Calculated properties

DFT (r2SCAN) predicts that tetragonal HfAu in P4/nmm, no. 129 has a theoretical band gap with spin-orbit coupling of 0.00 eV.

DFT (r2SCAN) predicts that orthorhombic NiSnTe in Pmn21, no. 31 has an electrons per atom (filled shells, Ni 3d) of 8.9, a band centre from the Fermi level (filled shells, Ni 3d) of -2.32 eV, an electrons per atom (filled shells, Sn 5s) of 1.6, a band centre from the Fermi level (filled shells, Sn 5s) of -7.20 eV, an electrons per atom (filled shells, Sn 5p) of 2.5 and a band centre from the Fermi level (filled shells, Sn 5p) of -3.24 eV.

DFT (r2SCAN) gives cubic SrY3Co in Pm-3m, no. 221 a mean Bader charge (Sr) of 0.96 e, a mean Bader charge (Y) of 0.77 e and a mean Bader charge (Co) of -3.25 e.

DFT (r2SCAN) gives tetragonal MgNiRh4Al2 in P4/mmm, no. 123 a colour CIELAB (L*) of 81, a colour CIELAB (a*) of 0.00, a colour CIELAB (b*) of 2 and a colour CIELAB (C*) of 2.

r2SCAN+U predicts that MnScO3 in P21/c has a magnetisation of 0.88 T.

r2SCAN+U gives hexagonal NpCl3 in P63/m, no. 176 a mean Bader charge (Np) of 2.13 e and a mean Bader charge (Cl) of -0.71 e.

r2SCAN+rVV10 gives monoclinic RbTiICl4 in C2/m, no. 12 a volume of 34.9 Å³ per atom.

DFT (r2SCAN) predicts that rhombohedral Mn3Co3Si2 in R3m, no. 160 has a reflectance (450 nm) of 46 %, a reflectance (550 nm) of 53 %, a reflectance (633 nm) of 48 % and a reflectance (650 nm) of 49 %.

DFT (r2SCAN) predicts that orthorhombic Ca3Pt4Si4 in Immm, no. 71 has a theoretical band gap with spin-orbit coupling of 0.00 eV.

DFT (r2SCAN) gives trigonal Ce5Cu19P12 in P31m, no. 157 a mean Bader basin volume (Ce) of 19.1 Å³, a mean Bader basin volume (Cu) of 12.1 Å³ and a mean Bader basin volume (P) of 18.2 Å³.

DFT (r2SCAN) predicts that tetragonal Sc3Ru2Ag in P4/mmm, no. 123 has a mean Bader basin volume (Sc) of 10.7 Å³, a mean Bader basin volume (Ru) of 23.9 Å³ and a mean Bader basin volume (Ag) of 25.2 Å³.

r2SCAN+rVV10 predicts that rhombohedral RbNpPo2 in R-3m, no. 166 has an electron density of states mass of 1.1 m_e, an effective density of conduction states at 300 K of 3e+19 per cm³, a distance to the next conduction band of its spin of 0.01 eV, a hole mass of 0.63 m_e, a hole density of states mass of 1.5 m_e and an effective density of valence states at 300 K of 4.6e+19 per cm³.